Within DFT (LDA), Y₆AsP₄Bi (#12) is found to have a density of states within about 0.4 eV of the Fermi level of 0.159 states/eV per atom. Cu₂HgGeS₄ (#1) was studied in DFT-r2SCAN, where its density of states within about 0.4 eV of the Fermi level equals 0.184 states/eV per atom and its energy relative to the I-42m order equals 87.99 meV/atom.